| Compound | Symmetry | Case | Theory | Remark | Result | experimental value |
|---|---|---|---|---|---|---|
| rhombohedral ordered In$_{0.6}$Ga$_{0.2}$Al$_{0.2}$N | R3m | (10$\bar{1}$0) in-plane biaxial strain of +3%, no out-of-plane cell relaxation | B3LYP | - | calculated minimum vertical band gap 1.210 eV; E$_{strain}$ 26.90 meV per atom; mean in-plane normal stress in the tension-positive convention 9.575 GPa | - |
| rhombohedral NaSrTeI | R3m | - | PBEsol0 | - | calculated minimum vertical band gap 3.922 eV | - |
| monoclinic ordered CdS$_{0.75}$Te$_{0.125}$Se$_{0.125}$ | Pm | - | DFT-LDA | - | calculated minimum vertical band gap 0.721 eV | - |
| tetragonal CdAs$_{2}$ | I4$_{1}$22 | - | hybrid DFT (HSE06) | - | calculated minimum vertical band gap 1.497 eV | - |
| Al5NP3As | R3m | on the lattice of Ga5NP3As | DFT (r2SCAN) | - | calculated minimum vertical band gap 0.428 eV | - |
| Ag3NbSeTe3 | R3m | on the lattice of K3NbSeTe3 | WC | - | calculated minimum vertical band gap 1.081 eV | - |
| Zn2OS | I-42d | -1.2% biaxial strain in the (100) plane | BEEF-vdW | - | calculated minimum vertical band gap 1.225 eV | - |
| hexagonal CsH | P6$_{3}$/mmc | - | RS-DDH | - | calculated minimum vertical band gap 4.357 eV | CsH (Fm-3m): band gap = 4.4 eV (at zero pressure) |
| ZrS2 | P63mc | - | HSE06+D3 | - | calculated minimum vertical band gap 2.572 eV | - |
| HgZnTe2 | R3m | - | hybrid DFT (HSE06) | - | calculated minimum vertical band gap 0.781 eV | - |
| Ca4AsP11 | P1 | +2% biaxial strain in the (100) plane, other dimensions held | hybrid DFT (HSE06) | - | calculated minimum vertical band gap 1.952 eV | - |
| rhombohedral NaLuPo$_{2}$ | R$\bar{3}$m | under uniaxial strain of +2.4% in the [11$\bar{2}$0] direction, other dimensions fixed | revTPSS | - | calculated minimum vertical band gap 1.319 eV | - |
| tetragonal Na$_{3}$CdH$_{5}$ | I4/mcm | - | hybrid DFT (HSE06) | - | calculated minimum vertical band gap 4.575 eV | - |
| monoclinic BeCuGaS$_{3}$ | Cm | - | revPBE0+SOC | - | calculated minimum vertical band gap 3.311 eV | - |
| hexagonal Ga$_{2}$S$_{3}$ | - | ε$_{biax}$ = +1% in the (11$\bar{2}$0) plane | hybrid DFT (HSE06) | - | calculated minimum vertical band gap 2.909 eV | unstrained Ga2S3 (Cc): band gap = 2.8 eV |
| orthorhombic ordered Cd$_{0.4}$Hg$_{0.6}$S$_{0.6}$Se$_{0.4}$ | Imm2 | - | GW (G₀W₀@r²SCAN) | doubtful: differences from other cells or methods may come from unequal k-meshes, smearings or other settings | calculated minimum vertical band gap 0.373 eV | - |